Computed values

When C substituting for Se (C_Se) in alpha-germanium(II) selenide is calculated with r2SCAN+rVV10 with HSE06 band edges, the zero-phonon energy for electron capture at a centre of charge 0 is 1.09 eV and the relaxation energy for electron capture in charge state 0 is 1.15 eV.
We ran r2SCAN+rVV10 on rescaled rev-vdW-DF2 geometries on C in place of one Ru atom 3.0 Å below the Ru(10-10) surface (C relaxes off the site) (remark: the same calculation in rev-vdW-DF2 missed its lab check on pure metals) and found that its ΔE_f(C_Ru) vs. CH4(g) − 2 H2(g) and solid Ru is 4.66 eV and its segregation energy E_seg with respect to the same type of site at a depth of 4.6 Å (negative if this site is favoured) is -0.16 eV.
We ran TASK on r2SCAN+rVV10 geometries on V-doped 2H-WSe2 (P63/mmc) with 2% of W sites substituted (3.2×10²⁰ cm⁻³) (ordered uncharged dopants in a bulk layered crystal, r2SCAN+rVV10-optimized lattice of the undoped material, spin-orbit effects ignored) (remark: not checked against measurements; the sampled k-points may miss some valleys) and found that its Fermi energy below the valence band edge for jellium doping of the pure host to the same hole density is 0.210 eV.
When gaseous [InCl2(SMe)]2 is calculated with PBE0-D3(BJ), the dipole moment is 0.01 D, the highest occupied molecular orbital (HOMO) energy is -8.34 eV, the calculated HOMO-LUMO energy gap is 6.06 eV, the ZPE is 220.7 kJ mol⁻¹, the S° at T = 298 K is 588 J/(mol K) and the harmonic frequency of the strongest IR band is 380 cm-1.
When the reaction PH2* + H* → PH* + H2(g) (elimination from an adsorbed fragment; the group's H leaves with the other site's H) at the two atoms of one dimer (Ge-PH2 and Ge-H) on H/Si(001)-(2×1), H-covered everywhere but the reaction site (surface supercell of 2.36 nm²) is calculated with rev-vdW-DF2//r2SCAN+rVV10 (remark: not checked against measurements), the best-site reaction energy, products separated is 0.98 eV.
We ran optB88-vdW//rev-vdW-DF2 on the reaction SiO* → O* + Si* on Al/Ni-terminated NiAl(110) (remark: the same calculation in rev-vdW-DF2 missed its lab check) and found that its barrier height from the adsorbed reactant to the transition state is 0.51 eV and its E_TS − E(gas-phase reactant) is -1.68 eV.
When *SiH2Cl2 → *SiH2Cl + *Cl over Mo(110) is calculated with optB88-vdW//rev-vdW-DF2 (remark: not checked against measurements), the ΔE_r (each adsorbed species calculated separately) is -0.93 eV.
We ran HSE on C on O's site in β-Ga2O3 (C2/m) (on the O site with 3 Ga neighbours at a mean 1.91 Å, net spin 1 μB at charge +3 and 0 μB at charge +2, in a metastable form at charge +2) (remark: it has rearranged away from the named sites; one charge is never the lowest (negative U); such values missed their lab check) and found that its Franck–Condon shift d_FC in charge state +3, from the geometry of charge state +2 is 1.53 eV, its Huang–Rhys factor on the q = +3 potential energy surface, starting from the q = +2 structure is 57, its ħω_eff, charge state q = +3, along the +3/+2 configuration coordinate is 23 meV, its Franck–Condon shift d_FC in charge state +2, from the geometry of charge state +3 is 1.67 eV, its Huang–Rhys factor on the q = +2 potential energy surface, starting from the q = +3 structure is 43 and its ħω_eff, charge state q = +2, along the +3/+2 configuration coordinate is 35 meV.
We ran ωB97M-V//ωB97X-D3(BJ) on gaseous GaH2(SiMe3) (name: dihydrido(trimethylsilyl)gallium) (remark: not checked against measurements) and found that its vertical IP is 8.85 eV, its adiabatic ionization energy (AIE) is 7.96 eV, its vertical electron affinity (VEA) is 0.30 eV, its electron affinity E(optimized neutral) − E(optimized anion) is 0.52 eV and its vertical detachment energy (VDE) of the anion is 1.00 eV.
We ran HSE on P substituting for B (P_B) in cubic boron monoarsenide (electrically neutral) (remark: rough, as its electronic state depends on the k-points) and found that its interatomic separation r(P-As) for the 4 As atoms closest to P is 2.34 Å.
We ran GGA-PBEsol on the tetragonal P42/nmc phase of HfO2 with La (6.25% of cation sites) and Sc (6.25% of cation sites), charge-balanced by vacancies on 3.12% of the O sublattice (fully relaxed Hf28La2Sc2O62 supercell, one special quasi-random structure) (remark: the same calculation in r2SCAN+rVV10 missed its lab check; the tetragonal cell is distorted, and is tetragonal only on average) and found that its relative energy (polar Pca2_1 phase = 0) is -11.9 meV per formula unit.
When monoclinic Cu8 Rb3 S6 (C2/m) (r2SCAN-optimized geometry with lattice parameters b < c < a) is calculated with HSE06 + Boltzmann transport with a constant relaxation time (remark: the same calculation in r2SCAN missed its lab check on Hall coefficients for a constant mean free path; so anisotropic that a polycrystal's value can lie far from the mean), the direction-averaged ordinary low-field Hall coefficient R_H at 295 K (negative for electrons) is -8.79 ×10⁻¹⁰ m³/C.
When a Ru atom (in C8H10O2Ru; bonded to 6 C, and to 2 W of the surface) of reacted tricarbonyl(2,3-dimethylbutadiene)ruthenium (split into C8H10O2Ru (on W) and CO (on W)) on bare W(110) (coverage 0.88 per nm²) is calculated with PBEsol ΔSCF on r2SCAN+rVV10 geometries (remark: not checked against measurements; other products may be lower; less sure for a transition metal in a compound), the core-level Ru 3d5/2 binding-energy shift (relative to Ru bonded to 7 C in gaseous Ru(dmbd)(CO)3, after adding the adsorbate-free surface's work function) is -2.00 eV.
We ran r2SCAN+rVV10 + transition-state theory with a kT/h prefactor on an O monovacancy near the interface of Al2O3-capped, Ga-terminated GaAs(001) (0.1 Å into the amorphous Al2O3 from interface 1, the upper cation-terminated (001) face of GaAs against Al2O3, total charge 0, reaction: the O vacancy + H2 → 2 H on its cations) (remark: one path at one site in one model; not checked against measurements) and found that its log₁₀ of the forward reaction rate (s⁻¹) including zero-point energy at 125 °C is 9.6, its log₁₀ of the forward reaction rate (s⁻¹) including zero-point energy at 400 °C is 11.2, its log10 of the reverse-reaction rate per second with zero-point vibrational energy correction, 125 °C is -4.3 and its log10 of the reverse-reaction rate per second with zero-point vibrational energy correction, 400 °C is 3.0.
We ran GGA-PBEsol on gadolinium- and scandium-doped Pca2_1 Hf0.5Zr0.5O2 with the two dopants on 6.25% and 6.25% of the cation sites respectively and 3.12% of the O sites vacant for charge compensation (fully relaxed Hf14Zr14Gd2Sc2O62 supercell, one special quasi-random structure) (remark: not checked against measurements; the polar phase is strongly distorted) and found that its mean high-frequency relative permittivity is 5.21.
We ran HSE06 on r2SCAN geometries on an O atom (bonded to 2 In, 1 Ga and 1 Zn; 2.90 Å from the defect) at an O vacancy holding two H (charge 0; as two H on metals; the missing O was bonded to 3 In; nearest metals In at 2.0 Å, In at 2.4 Å, In at 2.5 Å, In at 2.6 Å and In at 3.1 Å) in amorphous multicomponent oxide with In, Ga and Zn cations in a mole ratio of 5:1:6 (remark: such values missed their lab check; a learned potential made the glass; includes a lasting rearrangement of the glass; the sign means little, as η is near 1) and found that its ¹⁷O C_Q is -1.53 MHz.
When a reorganized amorphous SiO2 surface with OH termination after HF adsorption to a coverage of 1.4 nm⁻² (cell area 1.45 nm²) is calculated with r2SCAN+rVV10 (remark: a rebuilt layer, which a real surface needn't reach; one patch of a glass that a learned potential made), the mean net atomic charge (Bader) of added H with 1 O neighbours is 0.62 e and the mean H-O bond distance for added H coordinated to 1 O is 0.963 Å.
When an O vacancy in amorphous In-Ga-Zn oxide (In:Ga:Zn = 1:2:1) (Fermi level at the conduction band minimum, against ½O2) is calculated with DD-PBE0 (remark: a learned potential made the glass; not checked against measurements), the std. dev. over samples of E_f at the most stable site, charge +2 is 0.29 eV and the std. dev. over samples of E_f at the most stable site, charge 0 is 0.14 eV.
When an O atom (bonded to 3 In and 1 Zn; 3.13 Å from the defect) at an O vacancy (charge +2; the missing O was bonded to 2 In and 2 Zn; nearest metals Zn at 1.9 Å, Zn at 2.3 Å, In at 2.3 Å, In at 3.0 Å and Zn at 3.3 Å) in amorphous InGaZnO4 of low density (4.75 g/cm³) is calculated with LAK on r2SCAN geometries (remark: such values missed their lab check; a learned potential made the glass; the structure isn't a minimum in HSE06; includes a lasting rearrangement of the glass), the ¹⁷O C_Q is -3.20 MHz.
We ran transition-state theory on r2SCAN+rVV10 on the reaction MoOF4 → MoOF3* + F* at a full inhibitor layer of acetylacetone (enol) (bound by Hacac → C5H7O2* + ½ H2; 3.4 per nm²), less one molecule per cell, on bare TiN(100) (1.78 nm² cell, gas at 10 Pa) (remark: not checked against measurements; with estimated vibrations) and found that its Arrhenius activation energy of the reaction from the adsorbed state at 400 °C is 0.15 eV, its log10 A (s⁻¹), reaction from the adsorbed state, 400 °C is 13.2, its log10 of the rate constant from the adsorbed state in s⁻¹ at 400 °C is 12.1 and its log10(k_rev/s⁻¹) at 400 °C is -1.3.
When In- and Ta-codoped o-ZrO2 (Pca2₁), In at 12.5% and Ta at 12.5% of the cation sublattice (cell relaxed to zero stress, single Zr24In4Ta4O64 SQS, all units switched together through Pbcm, oxygen penetrating the cation planes) is calculated with r2SCAN+rVV10 (remark: this method missed its lab check; real films switch at far lower fields), the homogeneous-switching coercive field from the path's steepest slope, forward is 15.6 MV/cm and the intrinsic coercive field from the maximum slope of the switching path, backward is 13.9 MV/cm.
When a nickel disilicide(113) slab (structure: fluorite (C1), reconstruction: none, vicinal to: (111), terrace termination: full Si-Ni-Si layer, edge termination: third lowest in PBEsol energy at mid-range μ, least coordinated atom: Ni (CN 4), Si deficiency relative to bulk and terraces: 1 per period) is calculated with GGA-PBEsol (remark: not checked against measurements), the electron work function is 4.5 eV.
When the O atom (of those within 4 Å) whose 1s level changes most at interstitial H (charge -1) in amorphous multicomponent oxide with In, Ga and Zn cations in a mole ratio of 3:1:2 is calculated with LAK ΔSCF on r2SCAN geometries (remark: not checked against measurements; a learned potential made the glass; without the cell's charged background, about 0.2 eV higher per unit of positive charge; some sites aren't minima in HSE06; some sites include a lasting rearrangement of the glass; most sites probably have a lower form), the mean shift in O 1s core-electron binding energy (ΔCEBE) across 22 sites, measured from the oxygen average in the defect-free film is -0.27 eV, the lowest of 22 site-resolved oxygen 1s binding-energy shifts, with the oxygen mean in the defect-free film taken as zero is -0.85 eV, the shift in O 1s core-electron binding energy (ΔCEBE) from the O average of the film without defects, maximum of 22 sites is 0.15 eV, the site-averaged oxygen 1s core-electron binding energy shift (ΔCEBE) for the 7 sites bonded to 2 indium and 1 gallium atoms, relative to the oxygen mean in the defect-free film is -0.15 eV and the site-averaged oxygen 1s core-electron binding energy shift (ΔCEBE) for the 4 sites bonded to 2 indium and 1 zinc atoms, relative to the oxygen mean in the defect-free film is -0.55 eV.
We ran ωB97M-V//ωB97X-D3(BJ) on vapor-phase SiH4 addition to MoO2Br2 producing MoH(O)(SiH3O)Br2 (remark: not checked against measurements) and found that its H(products) − H(reactants) at 298 K is -50.5 kJ mol⁻¹, its Gibbs free energy of reaction at 100 °C and 1 bar is -1.2 kJ mol⁻¹, its Gibbs free energy of reaction at 200 °C and 1 bar is 12.7 kJ mol⁻¹, its Gibbs free energy of reaction at 300 °C and 1 bar is 26.5 kJ mol⁻¹ and its Gibbs free energy of reaction at 400 °C and 1 bar is 40.3 kJ mol⁻¹.